We ran r2SCAN meta-GGA on a V$_{\mathrm{Ta}}^{0}$ center in monoclinic Mg$_{2}$CrTaN$_{4}$ [P2/m, no. 10] (tantalum chemical potential at its upper limit) and found that its ΔE$_{f}$ is 8.15 eV.

We ran r2SCAN meta-GGA on a V$_{\mathrm{Bi}}^{0}$ center in orthorhombic Bi$_{2}$W$_{2}$O$_{9}$ [Pbcn, no. 60] (bismuth chemical potential at its upper limit) and found that its ΔE$_{f}$ is 6.48 eV.

When a V$_{\mathrm{Zn}}^{0}$ center in hexagonal ZnSc$_{4}$N$_{2}$S [P$\bar{6}$m2, no. 187] (zinc chemical potential at its upper limit) is calculated with r2SCAN meta-GGA, the ΔE$_{f}$ is 1.15 eV.

When a V$_{\mathrm{B}}^{0}$ center in orthorhombic Sr$_{2}$BN$_{2}$Cl [Pnma, no. 62] (boron chemical potential at its upper limit) is calculated with r2SCAN meta-GGA, the ΔE$_{f}$ is 5.04 eV.

When a V$_{\mathrm{Pt}}^{0}$ center in cubic Ni$_{7}$Pt [Fm$\bar{3}$m, no. 225] (platinum chemical potential at its upper limit) is calculated with r2SCAN meta-GGA, the ΔE$_{f}$ is 2.37 eV.

When a V$_{\mathrm{Fe}}^{0}$ center in tetragonal Fe$_{3}$Co$_{4}$Al [P4/mmm, no. 123] (1a site (0, 0, 0), Fe-rich conditions) is calculated with r2SCAN meta-GGA (remark: ends as Co on Fe's site beside a vacancy of Co), the ΔE$_{f}$ is 2.46 eV.

We ran r2SCAN meta-GGA on a V$_{\mathrm{Ba}}^{0}$ center in triclinic barium zinc pyrophosphate [P$\bar{1}$, no. 2] (barium chemical potential at its upper limit) and found that its ΔE$_{f}$ is 12.12 eV.

When a V$_{\mathrm{O}}^{0}$ center in spinel magnesium orthogermanate (oxygen chemical potential at its upper limit) is calculated with r2SCAN meta-GGA, the ΔE$_{f}$ is 5.00 eV.